Calculated properties

HSE06 with spin-orbit coupling predicts that antifluorite Rb2O has a difference between the direct and fundamental band gaps (HSE06+SOC) of 0.66 eV and an E_g(HSE06) − E_g(HSE06+SOC) of 0.01 eV.